{"compound": "Cd3SnTe4", "space_group": "I-42m", "method": "mBEEF", "formation energy [eV atom⁻¹]": -0.4}
{"compound": "CuAg", "space_group": "I41/amd", "method": "HSE06", "formation energy [eV atom⁻¹]": 0.1}
{"compound": "Ba2ZnF6", "space_group": "P-3m1", "method": "PBEsol", "formation energy [eV atom⁻¹]": -3.4}
{"compound": "In4GeSb2Te", "space_group": "I-42m", "method": "LDA", "formation energy [eV atom⁻¹]": -0.1}